Computed values

1. monoclinic RuWN [C2/m]: DFT-r2SCAN mean distance between the ruthenium site and the 3 closest atoms 2.174 Å